DFT results

crystal, case, method, La 5d share of the extra electron's orbital in the rearranged anion [%], La 6s share of the extra electron's orbital in the rearranged anion [%], share of the extra electron's orbital in the rearranged anion that lies outside the free atoms' occupied shells [%], root-mean-square radius of the extra electron's orbital in the rearranged anion [Å]
gaseous La(SiMe3)Cl2, name: dichloro(trimethylsilyl)lanthanum, ωB97M-V//ωB97X-D3(BJ), 51, 36, 12, 2.3